First-principles data

With DFT (r2SCAN), we obtain for BaRuIn2Ga (P4/mmm) an In 5p PDOS per atom integrated over occupied states of 2.1, a mean energy of the filled indium 5p states measured from the Fermi level of -2.64 eV, a Ga 4s PDOS per atom integrated over occupied states of 1.3, a mean energy of the filled gallium 4s states measured from the Fermi level of -6.28 eV, a Ga 4p PDOS per atom integrated over occupied states of 2.1 and a mean energy of the filled gallium 4p states measured from the Fermi level of -2.72 eV. With DFT (r2SCAN), we obtain for LaNiPH₂ (No. 194) an E_f of -0.88 eV atom⁻¹. Calculations on Sr₂Hg(BO₃)₂ (No. 12) with hybrid DFT (HSE06) yield a calculated band gap of 2.95 eV. Calculations on Hf₃Ag₄ (No. 139) with DFT (r2SCAN) yield a modulus of elasticity in shear of 54.7 GPa, a Young's modulus of 144 GPa, a transverse contraction ratio of 0.32, a crystallographic density D_x of 12.1 g/cc, a B of 130 GPa and a universal anisotropy index (5G_V/G_R + K_V/K_R − 6) of 1.6. Calculations on La12Fe6Bi (Im-3) with DFT (r2SCAN) yield an E_f of 0.02 eV atom⁻¹. Calculations on CrGeS3 (R-3) with r²SCAN + spin-orbit coupling yield a magnetocrystalline anisotropy constant of 0.016 MJ/m³ and a magneto-crystalline anisotropy energy E_MCA of 0.0094 meV per magnetic atom. Calculations on DyCoSn (Pnma) with DFT (r2SCAN) yield a Dy 5d partial density of states at the Fermi level per eV per Dy atom of 0.54, a Co 3d partial density of states at the Fermi level per eV per Co atom of 0.69, a Sn 5s partial density of states at the Fermi level per eV per Sn atom of 0.010 and a Sn 5p partial density of states at the Fermi level per eV per Sn atom of 0.18. With r²SCAN+rVV10, we obtain for MnThTe₃ (No. 63) an unsigned quadrupole coupling constant (QCC) of Th of 1024 MHz and a highest nuclear quadrupole resonance frequency of thorium of 284 MHz.